First-principles data

- Si4Sn3 (#12): vdW-DF-cx density of states within about 0.4 eV of the Fermi energy 0.056 states/eV per atom
- Li4Si2TeSe4S (Cm): PET-OMat-S+D3(BJ) (machine-learned potential) V/N 22 Å³ per atom